Calculated properties

silanol-terminated SiO2(101) in the α-cristobalite structure, αOH = 4.9 OH/nm² (single silanols only), reaction O-H* + VCp2 → O-V(C5H5)* + CpH (first ligand exchange), 1.63 nm² supercell by rev-vdW-DF2//r2SCAN+rVV10 (remark: not checked against measurements) => energy of adsorption before reaction, with negative values for bound states -0.62 eV, energy of the separated products relative to the separated reactants, at the best site found 0.52 eV
β-Si3N4(0001) terminated with 6.0 NH2 and 6.0 NH groups per nm², reaction Ta-N-H* + BCl3 → Ta-N-BCl2* + HCl (next cycle's ligand exchange; following N-H* + TaCl5 → N-TaCl4* + HCl and then N-TaCl4* + NH3 → N-TaCl3(NH2)* + HCl and then N-TaCl3(NH2)* + NH3 → N-TaCl2(NH2)2* + HCl and then N-TaCl2(NH2)2* + NH3 → N-TaCl(NH2)3* + HCl and then N-TaCl(NH2)3* + NH3 → N-Ta(NH2)4* + HCl; the grafted Ta is bonded to one NH of the surface), cell area 1.50 nm² by HSE06-D3(BJ)//r2SCAN+rVV10 with a ωB97M-V cluster correction (remark: not checked against measurements) => energy change on reactant adsorption (adsorbed minus separated) -2.20 eV, reaction energy after byproduct desorption, relative to the separated reactants -0.67 eV, E(adsorbed products before desorption) − E(separated reactants) -1.86 eV, desorption energy E_des of the gaseous product 1.19 eV
hydroxylated wz-ZnO(0001) with 5.6 bridging OH per nm², reaction O-InEt2* + H2O → O-InEt(OH)* + C2H6 (co-reactant's ligand exchange; following O-H* + InEt3 → O-InEt2* + C2H6; the grafted In is bonded to one O and one OH of the surface), 1.08 nm² supercell by rev-vdW-DF2//r2SCAN+rVV10 (remark: not checked against measurements; the polar slab has an unscreened field) => energy of adsorption before reaction, with negative values for bound states -1.30 eV, net reaction energy including product desorption, from separated reactants to separated products -1.03 eV, energy of the separated products relative to the separated reactants, at the best site found -1.08 eV, energy of reaction from isolated reactants to adsorbed products, before any product desorbs -1.30 eV, E_des of the gaseous product 0.27 eV
Si(111) capped by a monolayer of H, one on each topmost Si, etch step F2(g) → F (on a further Si) + F (on the site's own Si), with the surface's Si-Si (the named bond) and Si-Si parted, and Si-H formed (the first reaction of F2 near the Si-Si back bond of (*Si)2SiF2; once the site has reacted with 1 HF), 1.15 nm² supercell by HSE06-D3(BJ)//r2SCAN+rVV10 with a ωB97M-V cluster correction (remark: not checked against measurements) => energy of adsorption before the reaction step (negative if bound) -0.07 eV
hydroxylated α-Al2O3(0001), with 15.3 bridging OH per nm², reaction O-H* + SiMeCl3 → O-SiMeCl2* + HCl (first ligand exchange), 1.37 nm² cell by r2SCAN+rVV10 (remark: not checked against measurements) => energy change on reactant adsorption (adsorbed minus separated) -0.52 eV, reaction energy after byproduct desorption, relative to the separated reactants -0.31 eV, E(separated products) − E(separated reactants) at the best site found -0.41 eV
otherwise clean AlN(10-10), reaction SiH4(g) + NH2* → NH(SiH3)* + H2(g) (exchange with a surface group; the two bonds swap partners) at a surface Al atom, a neighbouring N bears H, 1.23 nm² cell by r2SCAN+rVV10 (remark: not checked against measurements) => energy of adsorption before reaction, with negative values for bound states -0.67 eV
ZnF2(110), ligand transfer F* + HCOOH → HCOO* + HF, which hands HCOO to a top Zn atom (originally bonded to 5 F), 1.65 nm² supercell by RPBE//r2SCAN+rVV10 (remark: not checked against measurements) => energy of adsorption before the reaction step (negative if bound) -0.63 eV, energy of reaction from the isolated reactants to the adsorbed products, without desorption 0.06 eV, reaction energy from the separated reactants to the separated products, in the surface's lowest form found -0.02 eV
mono-I-terminated Ge(100)-(2×1) (one I bonded to each dimer atom), etch step (*Ge)2(*GeI)GeI + HF(g) → (*Ge)2(*GeI)GeF + HI(g) (HF replacing I), 1.28 nm² supercell by HSE06-D3(BJ)//r2SCAN+rVV10 (remark: not checked against measurements) => energy of adsorption before the reaction step (negative if bound) -0.19 eV, reaction energy ΔE = E(separated products) − E(separated reactants) 0.81 eV, energy of reaction from the isolated reactants to the adsorbed products, without desorption 0.40 eV, desorption energy (E_des) of the gas-phase product 0.41 eV
bare cubic TaN(100), distorted, reaction H2 → H* + H* (dissociative adsorption), 1.54 nm² supercell by RPBE//r2SCAN+rVV10 (remark: not checked against measurements; its electronic state is in doubt; other bonds change too; the ideal slab's distortion is peculiar to this cell) => energy of adsorption before reaction, with negative values for bound states 0.17 eV, product energy referenced to the separated reactants -0.73 eV
LiF(100), ligand transfer F* + Ga(CH3)3 → CH3* + GaF(CH3)2, which hands CH3 to a top Li atom (originally bonded to 5 F), 1.18 nm² supercell by ωB97M-V//r2SCAN+rVV10 (remark: not checked against measurements) => energy of adsorption before the reaction step (negative if bound) -0.71 eV
otherwise clean GaN(10-10), reaction GaCl3(g) + NH2* → NH(GaCl2)* + HCl(g) (exchange with a surface group; the two bonds swap partners) at a surface Ga atom, a neighbouring N bears H, 1.32 nm² cell by rev-vdW-DF2//r2SCAN+rVV10 (remark: not checked against measurements) => energy of adsorption before reaction, with negative values for bound states -2.53 eV
uncovered GaSb (110) crystal face, etch step CH2F2(g) → CH2F (on 1 Sb) + F (on 1 Ga) (CH2F2 breaking its C-F bond), cell area 1.58 nm² by rev-vdW-DF2//r2SCAN+rVV10 (remark: not checked against measurements) => energy change on adsorption of the intact reactant (negative if bound) -0.25 eV, relative energy of the product (separated reactants = 0) -0.71 eV